At the MACE-MPA-0 (machine-learned potential) level, C18H8N4S2 (space group C2/m) (remark: doubtful: it includes the strain energy of another functional's geometry) shows a formation energy per atom of 0.01 eV per atom.
According to DFT-PBEsol, SrRuCuZn (space group R3m) has an elastic modulus C33 of 102.7 GPa, an elastic modulus C44 of 11.86 GPa and a polycrystalline Poisson's ratio ν (Hill average) of 0.308.
At the r²SCAN+SOC level, VAu3 (space group Pm-3m) shows a net spin moment of 0.89 μB per atom.
According to DFT-r2SCAN, PdNiCuSb (space group Pmmm) has a computed bandgap of 0.00 eV.
According to DFT-HSE06, CsIF (space group I4/mmm) has a formation energy per atom of -1.88 eV per atom.
According to DFT-r2SCAN, Hg4Mg3Se2Te5 (space group R3m) has a formation energy per atom of -0.60 eV per atom.
According to DFT-PBEsol, Pd3Zn2In (space group P4/mmm) (-1.2% uniaxial strain along [100]) has a D(E) averaged from about 0.2 eV below to about 0.2 eV above E_F of 0.366 states/eV per atom, an energy relative to the unstrained structure of -0.144 meV atom⁻¹ and a σ_uniaxial (tensile > 0) of 0.088 GPa.
At the PET-MAD-S 1.6 (machine-learned potential) level, Y2Ga2Si2N (space group I4/mmm) shows a bulk modulus of 83 GPa.
At the LDA+SOC level, CoPt3 (space group Pm-3m) (+1% [001] uniaxial strain) shows a D(E) averaged from about 0.2 eV below to about 0.2 eV above E_F of 1.423 states/eV per atom, a largest on-site spin moment of 1.730 μ_B and a maximum absolute site-resolved orbital moment m_orb of 0.056 μ_B. Measurements on unstrained CoPt3 (L1_2 ordered, Pm-3m) find an ordered moment of 1.64 μB (for Co, bulk, chemically ordered, polarized neutron scattering).
At the optB88-vdW level, CCl3F3Si (space group C2/m) (pressurized to 6 GPa) (remark: without LO-TO splitting) shows a highest-frequency Γ mode without LO–TO splitting of 1181 cm⁻¹.
According to HSE06+D3, LiCdI3 (space group C2/m) (+1.6% strain along [100], no Poisson relaxation) has a computed lowest direct bandgap of 3.657 eV.
At the GW (G₀W₀@r²SCAN) level, Cd2Zn3Se3Te2 (space group R3m) shows a computed bandgap of 1.00 eV.
At the r²SCAN+D3(BJ) level, C5H3Cl2HgI2P (space group C2/c) shows a m_e* of 1.15 m_e.
According to BEEF-vdW, KSnH (space group P21/m) has an average volume per atom of 29.5 Å³/atom.
At the DFT (LDA) level, Au2CdSiS4 (space group I-42m) (remark: doubtful: it includes the strain energy of another functional's geometry) shows a formation energy per atom of -0.37 eV per atom.
At the DFT-HSE06 level, lead(II) molybdate (space group I41/a) (pressurized to 16 GPa) shows a unit-cell edge length a of 5.253 Å, a cell length c of 11.21 Å, a density of 7.881 g/cm³, an average nearest-neighbor distance ⟨d_NN⟩ of 1.873 Å and an average Pb-site bond length (8 nearest neighbors) of 2.477 Å. In experiments on PbMoO4 (I41/a) at ambient pressure, the density is 6.75 g/cm³. In experiments on PbMoO4 (wulfenite, I41/a) at ambient pressure, a = 5.435, c = 12.11 Å.
At the DFT-HSE06 level, InGa2AlSb4 (space group Ama2) shows a lowest photon energy hν with α ≥ 10 μm⁻¹ of 1.958 eV, a reflectance at 589 nm of 42.66 %, a refractive index at 589 nm of 4.577, a k at 589 nm of 0.908, a refractive index at 193 nm of 0.927 and a k at 193 nm of 2.565.
At the DFT-r2SCAN level, Be3CdHg3S7 (space group R3m) shows a unit-cell edge length a of 3.810 Å, a cell length c of 68.75 Å, a density of 5.566 g/cm³, an average nearest-neighbor distance ⟨d_NN⟩ of 2.264 Å, a shortest center-to-vertex distance in the Hg coordination polyhedron of 2.456 Å and a maximum distance from Hg to its first-shell neighbors of 2.544 Å.
At the LDA (VWN) level, FeMn (space group Pmma) (remark: doubtful) shows a D(E) averaged from about 0.2 eV below to about 0.2 eV above E_F of 1.173 states/eV per atom and an average Fermi velocity of 3.114 10⁵ m/s.
At the DFT-HSE06 level, bismuth monotelluride (space group P63/mmc) (remark: doubtful) shows a D(E) averaged from about 0.2 eV below to about 0.2 eV above E_F of 0.913 states/eV per atom.
At the DFT-PBEsol level, BaNa2SiS3Se (space group P1) (remark: doubtful: it relaxed to a cell whose proportions differ from the given one's by over 8%) shows a median optical transition energy of 6.087 eV.
According to DFT (LDA), ZnAl2SnN4 (space group Pm) (+2% (001) biaxial strain) has an energy relative to the unstrained structure of 10.12 meV atom⁻¹ and an average in-plane normal stress (+ tensile, − compressive) of 6.806 GPa.
According to DFT-r2SCAN, Mg2Hg2Se3S (space group Pm) has an average volume per atom of 26.9 Å³/atom.
At the PET-OMat-S+D3(BJ) (machine-learned potential) level, Mg2CdZnTe4 (space group C2) shows a bulk modulus of 40 GPa.